r2SCAN meta-GGA run on Li3BeBrF4 [R3m], anion: Br finished: hydrolysis energy (forming HBr) = 0.01 eV per H₂O
r2SCAN+D4 run on AlSb2Te2Br5 [P-1], anion: Br finished: hydrolysis energy (forming HBr) = -0.81 eV per H₂O